Computed values

crystal  case  theory  remark  isotropic hyperfine coupling constant of ¹⁷⁷Hf [MHz]  dipolar ¹⁷⁷Hf hyperfine coupling constant T (A∥ = a_iso + 2T) [MHz]
ferroelectric orthorhombic hafnium oxide  O monovacancy, charge -1, spin 1/2, on the O site with 4 Hf at a mean 2.18 Å, about C1 symmetry, nucleus: Hf with 6 O at 2.04 to 2.23 Å, 3.38 Å from the atom with the most spin  r2SCAN on HSE06 geometries  hardly checked against measurements for such a metal; the electron may be partly the host's own; the orbital term is left out, and may be large; the isotropic part lacks core polarization  78.1  5.31